Si(100)-(2×1):H with one H bonded to each Si of every dimer, band of the bend of CH bonded to two C and Hf (mixed with the C-C stretch of CH bonded to two C and Hf; the highest in wavenumber of 6 such; 2 modes per cell) at the reacting site after the step Si-H* + HfCp(NMe2)3 → Si-Hf(C5H5)(NMe2)2* + HNMe2, simulation cell of 1.2 nm²
functional: rev-vdW-DF2
remark: not checked against measurements; the product may have lower forms
IR intensity per cell with the field normal to the surface: 5.7 km/mol

(0001) surface of β-Si3N4 bearing 6.0 NH2 and 6.0 NH per square nanometer, band of the Si-N stretch of NH2 bonded to Si (mixed with the motion of the slab's own bonds; 3 modes per cell) at the reacting site before the step N-H* + Hf(NMe2)4 → N-Hf(NMe2)3* + HNMe2, simulation cell of 1.5 nm²
functional: PBEsol
remark: not checked against measurements; rough, from few k-points
in-plane infrared intensity I_x + I_y per cell: 160 km/mol

a-HfO2 surface at a coverage of 6.7 F atoms per nm², band of the antisymmetric Hf-O stretch of O bonded to three Hf (mixed with the Hf-F stretch of F bonded to Hf; skeletal bend at Hf bonded to F and five O; one mode per cell), simulation cell of 1.2 nm²
functional: PBEsol
remark: not checked against measurements; one small patch, and a learned potential made the glass
IR intensity per cell with the field normal to the surface: 3.2 km/mol

a-SiO2 (4.1 OH/nm²), band of the C-H stretch of CH bonded to two C and Hf (5 modes per cell) at the reacting site after the step O-H* + O-Hf(C5H5)(NMe2)2* → (O)2Hf(C5H5)(NMe2)* + HNMe2 (earlier: HfCp(NMe2)3 binds at O-H and loses NMe2 as HNMe2), simulation cell of 1.5 nm²
functional: rev-vdW-DF2
remark: not checked against measurements; one small patch, and a learned potential made the glass; the product may have lower forms
IR intensity per cell with the field normal to the surface: 3.3 km/mol